[HISS] Au5Cu6Zn (space group Immm), substitutional Hg on the Au site (Hg(Au)) (site 2 of 3), on 1 of 15 sublattice sites: electronic density of states near the Fermi level (within about 0.4 eV) = 0.222 states/eV per atom
[AM05] Hf2Ti2CN3 (space group P4/mmm): electronic density of states near the Fermi level (within about 0.4 eV) = 0.360 states/eV per atom
[AM05] LaAl3Si (space group I4mm): electronic density of states near the Fermi level (within about 0.4 eV) = 0.462 states/eV per atom
[DFT-PBEsol] Zr5Ga3 (space group P63/mcm), substitutional Hf on the Zr site (Hf(Zr)) (8-fold site), on 1 of 20 sublattice sites: electronic density of states near the Fermi level (within about 0.4 eV) = 0.977 states/eV per atom
[vdW-DF-cx] NbMo3 (space group Fm-3m), substitutional Mn on the Mo site (Mn(Mo)) (next to 8 Mo), 16.7% Mn doping (remark: doubtful: the average over energy may be far from the value at the Fermi level itself, and can even change the other way): electronic density of states near the Fermi level (within about 0.4 eV) = 0.725 states/eV per atom
[DFT-PBEsol] Cr4AgZnTe5Se3 (space group Cm): electronic density of states near the Fermi level (within about 0.4 eV) = 0.300 states/eV per atom, spin polarization near the Fermi level = 50.06 %, maximum local spin moment = 2.934 μ_B, formation energy referenced to the F-43m phases of Cr4AgZnTe8 and Cr4AgZnSe8 = 19.80 meV/atom
[DFT-r2SCAN] monoclinic WP2, substitutional Al on the W site (Al(W)), on 1 of 12 sublattice sites: electronic density of states near the Fermi level (within about 0.4 eV) = 0.290 states/eV per atom
[BEEF-vdW] Cr3HfTi2N6 (space group P3m1), neutral vacant Cr site (Va(Cr)) (site 1 of 3), 48-atom supercell: electronic density of states near the Fermi level (within about 0.4 eV) = 0.374 states/eV per atom, spin polarization near the Fermi level = 10.22 %, M_tot per cell = 27.25 μ_B, maximum local spin moment = 2.610 μ_B
[r2SCAN+rVV10] Pt2CuAl (space group P4/mmm): electronic density of states near the Fermi level (within about 0.4 eV) = 0.205 states/eV per atom
[HSEsol] Ti5Ga11 (space group P4mm), substitutional Cd on the Ga site (Cd(Ga)) (site 7 of 7), 9.09% Cd doping: electronic density of states near the Fermi level (within about 0.4 eV) = 0.298 states/eV per atom
[DFT-r2SCAN] fluorite-type PtIn2, substitutional Si on the Pt site (Si(Pt)), 25% Si doping: electronic density of states near the Fermi level (within about 0.4 eV) = 0.287 states/eV per atom
[rVV10] TiHfTaSe6 (space group P1): electronic density of states near the Fermi level (within about 0.4 eV) = 0.437 states/eV per atom
[DFT-r2SCAN] BaPd3Ga2 (space group P6/mmm), Cd substituting for Ga, 1 in 12: electronic density of states near the Fermi level (within about 0.4 eV) = 0.297 states/eV per atom
[HSE03] Au3InSbBi (space group P21/m): electronic density of states near the Fermi level (within about 0.4 eV) = 0.380 states/eV per atom
[WC] Fe4Pt5Pd (space group P4/mmm), Ni substituting for Fe (site 2 of 2), 25% Ni: electronic density of states near the Fermi level (within about 0.4 eV) = 1.097 states/eV per atom, spin polarization near the Fermi level = -20.54 %, M_tot per cell = 11.22 μ_B, maximum local spin moment = 2.986 μ_B
[HISS] MgZr3N (space group Pmmm), neutral antisite Mg on the Zr sublattice (Mg(Zr)) (site 2 of 2), 30-atom supercell: electronic density of states near the Fermi level (within about 0.4 eV) = 0.428 states/eV per atom
[DFT-PBEsol] Y5Zr3N8 (space group R-3m), Bi substituting for Zr, 1 in 6: electronic density of states near the Fermi level (within about 0.4 eV) = 0.182 states/eV per atom
[mBEEF] Ta5NbRu6 (space group C2/m): electronic density of states near the Fermi level (within about 0.4 eV) = 0.648 states/eV per atom
[DFT-PBEsol] La5Si2Te (space group Fmmm): electronic density of states near the Fermi level (within about 0.4 eV) = 1.211 states/eV per atom
[MS2] GaAl5 (space group P-3m1), substitutional Ge on the Ga site (Ge(Ga)), on 1 of 4 sublattice sites: electronic density of states near the Fermi level (within about 0.4 eV) = 0.405 states/eV per atom
[DFT-r2SCAN] γ-Nb5Si3, substitutional Sc on the Nb site (Sc(Nb)) (8-fold site), on 1 of 20 sublattice sites: electronic density of states near the Fermi level (within about 0.4 eV) = 0.701 states/eV per atom
[AM05] Zr2NiZn3 (space group P63/mmc): electronic density of states near the Fermi level (within about 0.4 eV) = 0.886 states/eV per atom
[DFT (LDA)] Sc2IrNi3 (space group R-3m), neutral vacant Ir site (Va(Ir)), 24-atom supercell: electronic density of states near the Fermi level (within about 0.4 eV) = 0.899 states/eV per atom
[DFT-r2SCAN] Pt2Pd8Bi (space group P-1), neutral vacant Pt site (Va(Pt)), 33-atom supercell: electronic density of states near the Fermi level (within about 0.4 eV) = 1.153 states/eV per atom
[BEEF-vdW] Nb6PtAg (space group Pm-3), substitutional Cu on the Pt site (Cu(Pt)), on 1 of 4 sublattice sites: electronic density of states near the Fermi level (within about 0.4 eV) = 1.095 states/eV per atom
[DFT-PBEsol] Ba3NiN2O (space group P4/mmm), substitutional S on the N site (S(N)), on 1 of 8 sublattice sites (remark: doubtful: the moment doesn't fit the electron count, so bands are partly filled on this k-mesh): electronic density of states near the Fermi level (within about 0.4 eV) = 0.364 states/eV per atom, spin polarization near the Fermi level = 0.05 %, M_tot per cell = 6.103 μ_B, maximum local spin moment = 0.875 μ_B
[HISS] Ba5Sr4 (space group I4/mmm): electronic density of states near the Fermi level (within about 0.4 eV) = 1.261 states/eV per atom
[DFT-PBEsol] Hf4GaSnN2 (space group P-6m2), neutral antisite Ga on the Hf sublattice (Ga(Hf)) (site 1 of 2), 32-atom supercell: electronic density of states near the Fermi level (within about 0.4 eV) = 0.369 states/eV per atom
[DFT-r2SCAN] Mn3SnC (space group Pm-3m), B substituting for C, 1 in 7: electronic density of states near the Fermi level (within about 0.4 eV) = 0.593 states/eV per atom, spin polarization near the Fermi level = -26.84 %, M_tot per cell = 73.6 μ_B, maximum local spin moment = 3.393 μ_B
[DFT-r2SCAN] Ti6Ge2Si (space group P31m): electronic density of states near the Fermi level (within about 0.4 eV) = 0.630 states/eV per atom
[DFT (LDA)] Pd3PtZnCd (space group I4/mmm): electronic density of states near the Fermi level (within about 0.4 eV) = 0.739 states/eV per atom
[DFT-r2SCAN] NbCo2 (space group Fd-3m): electronic density of states near the Fermi level (within about 0.4 eV) = 1.421 states/eV per atom